{"formula": "Hf3SnO8", "sg": "C2/m", "xc": "HSE06", "lattice constant a [Å]": 9.641, "lattice constant b [Å]": 6.435, "lattice constant c [Å]": 4.820}
{"formula": "Zr2Sn", "sg": "I4/mcm", "xc": "PET-OMat-S (machine-learned potential)", "remark": "without LO-TO splitting", "highest zone-center phonon [cm-1]": 245}
{"formula": "V5Al3", "sg": "C2/m", "case": "tungsten-for-vanadium substitution (next to 4 Al and 8 V), substitution level 1/20", "xc": "GGA-PBEsol", "density of states within about 0.4 eV of the Fermi level [states/eV per atom]": 0.872}
{"formula": "TiTaO4", "sg": "P2/c", "case": "(001) surface, 10.0 Å film", "xc": "optB88-vdW", "surface energy [J/m2]": 1.61}
{"formula": "mullite-type Bi2Al4O9", "case": "zinc-for-bismuth substitution, substitution level 1/4", "xc": "SevenNet-0+D3(BJ) (machine-learned potential)", "substitution energy [eV]": 1.63}
{"formula": "Sr3Al2Si2", "sg": "Immm", "case": "(010) face, 7.1 Å slab", "xc": "r²SCAN", "density of states within about 0.2 eV of the Fermi level [states/eV per atom]": 0.568}
{"formula": "Ti5MnPt6", "sg": "Immm", "case": "(001) face, 17.6 Å slab", "xc": "SevenNet-0 (machine-learned potential)", "surface energy [J/m2]": 1.38}
{"formula": "A15 V3Au", "sg": "Pm-3n", "case": "Lu substituting for Au, 1 in 8", "xc": "PET-OMAD-S (machine-learned potential)", "substitution energy [eV]": 2.45}